Calculated properties

AgAuZn2 (P4/mmm) by r²SCAN => ε1 at 633 nm -14, ε″(633 nm) 13